First-principles data

| Compound | System | Theory | Remark | Initial-state O 1s core-level binding energy shift relative to the O average in the defect-free film [eV] | Initial-state chemical shift of the O 1s XPS binding energy from the same atom's defect-free value [eV] |
|---|---|---|---|---|---|
| a-In-Zn-O (cation ratio In:Zn = 1:3) | O atom (neighbours Zn at 1.93 Å (which has 4 O), Zn at 1.98 Å (4 O), Zn at 2.05 Å (4 O), In at 2.22 Å (6 O); 2.14 Å from the defect) at an O vacancy (charge +2; the missing O was bonded to 3 In and 1 Zn; nearest metals Zn at 1.7 Å, In at 2.6 Å, In at 2.7 Å, In at 2.8 Å and Zn at 3.2 Å) | DFT (r2SCAN) | not checked against measurements; a learned potential made the glass; includes a lasting rearrangement of the glass; without the cell's charged background, about 0.2 eV higher per unit of positive charge; with the core hole its sign may differ | 0.08 | 0.44 |